Task: estimate the r²SCAN+rVV10 result for a-Ga–As–Se (17 at.% Ga, 50 at.% As and 33 at.% Se) (remark: a learned potential made the glass).
Answer: density 4.765 g/cm³, Young's modulus 31.3 GPa, mean coordination 3.02, mean bond length 2.462 Å and formation energy -0.177 eV/atom